[dielectric-dependent r2SCAN hybrid on r2SCAN geometries] cubic SiC (space group F-43m), Al_Si at the Si core of the 30° Shockley partial dislocation, Burgers vector 1/6⟨112⟩, line along ⟨110⟩, glide plane (111), core structure: glide set, with its core atoms paired along the line, one defect per 12.3 Å of line (remark: the same calculation in r2SCAN missed its lab check in Si): binding energy to the dislocation (positive if they attract, Fermi level at mid-gap, charge +1 at the core and -1 in the bulk) = 0.86 eV
[DFT-r2SCAN] cubic Si (space group Fd-3m), substitutional Ag on the Si site at the interstitial-type Frank partial dislocation, Burgers vector 1/3⟨111⟩, line along ⟨110⟩, fault plane (111), core structure: 5/7 ring, with every atom fourfold, one defect per 15.4 Å of line (remark: this method missed its lab check): binding energy to the dislocation (positive if they attract, Fermi level 0.16 eV above the valence band) = 2.02 eV, binding energy to the dislocation (positive if they attract, Fermi level 0.42 eV above the valence band) = 2.28 eV
[DFT-r2SCAN] cubic GaAs (space group F-43m), substitutional B on the Ga site at the As core of the Lomer edge dislocation, Burgers vector 1/2⟨110⟩, line along ⟨110⟩, glide plane (001), core structure: 5/7 ring, one defect per 16.0 Å of line (remark: this method missed its lab check in Si; the clean dislocation would itself be charged; the crystal between the cell's cores is strongly sheared): binding energy to the dislocation (positive if they attract, charge 0) = 0.97 eV